DFT results

Ba$_{2}$HOAt (C2/m), at 600 K
functional: r²SCAN+rVV10
force from third-order IFCs as % of that from second-order IFCs at classical thermal displacements: 28
percent 4-phonon contribution to τ⁻¹ of heat-carrying phonons: 21
tunnelling contribution as a percentage of thermal conductivity: 18

DyBi$_{2}$O$_{4}$Cl (P4/mmm), at 300 K
functional: r2SCAN
force from third-order IFCs as % of that from second-order IFCs at classical thermal displacements: 15
percent 4-phonon contribution to τ⁻¹ of heat-carrying phonons: 8
tunnelling contribution as a percentage of thermal conductivity: 3

apatite-type Ba$_{5}$Os$_{3}$O$_{15}$Cl, at 600 K
functional: r2SCAN
force from third-order IFCs as % of that from second-order IFCs at classical thermal displacements: 23
percent 4-phonon contribution to τ⁻¹ of heat-carrying phonons: 22
tunnelling contribution as a percentage of thermal conductivity: 55

SrTiSi$_{3}$O$_{9}$ (P$\bar{6}$c2), at 600 K
functional: r2SCAN
force from third-order IFCs as % of that from second-order IFCs at classical thermal displacements: 19
percent 4-phonon contribution to τ⁻¹ of heat-carrying phonons: 15
tunnelling contribution as a percentage of thermal conductivity: 42